r2SCAN gives Bi5CuS8 (#5) a bulk modulus of 44 GPa.

r²SCAN+rVV10 predicts that La2BiAs3 (Imm2) has a bulk modulus of 64 GPa.

r2SCAN gives Mg11Rh2 (#217) a bulk modulus of 57 GPa.

r2SCAN predicts that SrMgPt2Sn (#119) has a bulk modulus of 91 GPa.

r2SCAN gives HfZr3C2Te2 (#156) a bulk modulus of 144 GPa.

r2SCAN predicts that IrZn2Ga (#194) has a bulk modulus of 144 GPa.

r2SCAN gives Sr2Mg3Ga (#166) a bulk modulus of 31 GPa.

r2SCAN predicts that Hf3TaRu2 (#123) has a bulk modulus of 181 GPa.

r2SCAN gives SnNb2O6 (tin niobate) (#15) a bulk modulus of 112 GPa.

r2SCAN predicts that Hf3Co8Ga (#160) has a bulk modulus of 178 GPa.

r2SCAN predicts that Sc2TaIr9 (#123) has a bulk modulus of 288 GPa.

r2SCAN predicts that Mn2GaCr3S8 (#166) has a bulk modulus of 88 GPa.